DFT results

(2×1)-reconstructed Si(100) surface with each dimer capped by one NH2 and one H and all NH2 on the same side of the row, band of the wag of NH2 bonded to Si (the lower in wavenumber of 2 such; one mode per cell) at the reacting site after the step N-H* + MoO2Cl2 → N-MoO2Cl* + HCl, computational cell 1.2 nm² in area; PBEsol (remark: the product may have lower forms); harm. freq.: 450 cm⁻¹
a-SiO2 (4.1 OH/nm²), band of the bend of OH bonded to Si (mixed with the motion of the slab's own bonds; Si-O stretch of OH bonded to Si; one mode per cell) at the reacting site before the step O-H* + SiMe3(OEt) → O-SiMe3* + EtOH, computational cell 1.5 nm² in area; PBEsol (remark: such values missed their lab check in r2SCAN+rVV10; one small patch, and a learned potential made the glass; less sure, as it couples to atoms that were held); harm. freq.: 852 cm⁻¹
hydroxylated monoclinic HfO2(-111), with 2.3 terminal OH and 2.3 bridging OH per nm², band of the bend of OH bonded to two Hf (the highest in wavenumber of 4 such; one mode per cell) at the reacting site after the step O-H* + SiCl4 → O-SiCl3* + HCl, 1.3 nm² cell; rev-vdW-DF2 (remark: such values missed their lab check in r2SCAN+rVV10; the product may have lower forms); harm. freq.: 1035 cm⁻¹
4H-SiC(0001), with one OH on each top Si atom, gain peak (mostly the O-H stretch of hydrogen-bonded OH bonded to Si; the 2nd highest in wavenumber of 3 such) in the infrared difference spectrum (after less before, reacting groups only, field normal to the surface, 20 cm-1 line width) of the step O-H* + HfCl4 → O-HfCl3* + HCl, 1.0 nm² cell; r²SCAN+rVV10 (remark: an idealized termination; the product may have lower forms); harm. freq.: 3524 cm⁻¹
AlN(10-10) passivated with one OH group on every outermost Al and one H atom on every outermost N, band of the bend of NH bonded to three Al (the lower in wavenumber of 2 such; 3 modes per cell) at the reacting site before the step O-H* + MoO2Cl2 → O-MoO2Cl* + HCl, computational cell 0.9 nm² in area; r²SCAN+rVV10; ω_harm (intensity-weighted mean): 953 cm⁻¹
monoclinic ZrO2 (space group P2_1/c, #14), defect pair of gallium at the zirconium position and nitrogen at the oxygen position, charge +4, at a 3-fold site of O, C1 symmetry, local vibrational mode: the 3rd highest of 3; PBEsol at r²SCAN's lattice (remark: its lab check passed, but had no case like this; the structure may be metastable in r2SCAN; may lie within the host's longitudinal optical band); harm. freq.: 813 cm⁻¹
wurtzite GaN (space group P63mc), interstitial N next to interstitial N, charge +1, C1 symmetry, local vibrational mode: the 2nd highest of 7, shared by the defect's N and N; PBEsol at r²SCAN's lattice; harm. freq.: 1202 cm⁻¹
clean Ru(0001), band of the skeletal bend at Ru bonded to C and 9 Ru (mixed with the skeletal bend at CH2 bonded to C and three Ru; antisymmetric Ru-C stretch of CH2 bonded to C and three Ru; one mode per cell) at the reacting site after the step ZnEt2 → ZnEt* + Et*, computational cell 1.0 nm² in area; PBEsol (remark: such values missed their lab check in r2SCAN+rVV10; the product may have lower forms); harm. freq.: 332 cm⁻¹
periclase (MgO), defect pair of titanium at the magnesium position and an interstitial hydrogen atom, charge +1, C3v symmetry, local vibrational mode: the 2nd highest of 2, 2-fold degenerate; PBEsol at r²SCAN's lattice; harm. freq.: 1458 cm⁻¹
a-InGaZnO4 (6.9 OH/nm²), band of the skeletal bend at C bonded to three C and N (mixed with the skeletal bend at SiH2 bonded to N and O; the 3rd highest in wavenumber of 3 such; one mode per cell) at the reacting site before the step O-SiH2(NHtBu)* + H2O → O-SiH2(OH)* + tBuNH2 (earlier: SiH2(NHtBu)2 binds at O-H and loses NHtBu as tBuNH2), computational cell 1.2 nm² in area; rev-vdW-DF2 (remark: such values missed their lab check in r2SCAN+rVV10; one small patch, and a learned potential made the glass); harm. freq.: 327 cm⁻¹
clean Ir(111), band of the C-H stretch of CH3 bonded to N (the 2nd highest in wavenumber of 3 such; one mode per cell) at the reacting site before the step NMe2* + H* → HNMe2 (earlier: HNMe2 dissociates at a bond to H), computational cell 1.0 nm² in area; r²SCAN+rVV10 (remark: such values missed their lab check in r2SCAN+rVV10); harm. freq.: 2864 cm⁻¹; 0→1 transition wavenumber (Morse oscillator estimate): 2731 cm⁻¹; harmonic frequency ω of the deuterated analog (D for H): 2074 cm⁻¹
hydroxylated α-Al2O3(1-102), with 4.1 terminal OH and 4.1 bridging OH per nm², band of the bend of OH bonded to Al (the lower in wavenumber of 2 such; one mode per cell) at the reacting site after the step O-H* + HfCl4 → O-HfCl3* + HCl, 1.2 nm² cell; rev-vdW-DF2 (remark: such values missed their lab check in r2SCAN+rVV10; the product may have lower forms); harm. freq.: 740 cm⁻¹
clean W(110), band of the C-C stretch of CH2 bonded to C and Ru (mixed with the C-C stretch of CH3 bonded to C; one mode per cell) at the reacting site after the step Ru(dmbd)(CO)3 → Ru(dmbd)(CO)2* + CO* (dmbd = 2,3-dimethylbutadiene), computational cell 1.1 nm² in area; rev-vdW-DF2 (remark: such values missed their lab check in r2SCAN+rVV10; the product may have lower forms); harm. freq.: 1269 cm⁻¹
HfSiO4 (space group I41/amd), N on O's site next to Si on Hf's site, charge 0, Cs symmetry, local vibrational mode: the 3rd highest of 3, mostly of atoms other than the defect's Si and N, in a phonon gap; PBEsol at r²SCAN's lattice (remark: its lab check passed, but had no case like this; may depend on the cell's size and k-points; may lie within the host's longitudinal optical band); harm. freq.: 674 cm⁻¹
β-Si3N4(0001) with 6.0 NH2 and 6.0 NH per nm², band of the Si-N stretch of NH2 bonded to Si (2 modes per cell) at the reacting site after the step N-H* + SiPh(OMe)3 → N-SiPh(OMe)2* + MeOH, 1.5 nm² cell; r²SCAN+rVV10 (remark: such values missed their lab check in r2SCAN+rVV10; the product may have lower forms); ω_harm (intensity-weighted mean): 842 cm⁻¹; harmonic frequency ω of the deuterated analog (D for H): 799 cm⁻¹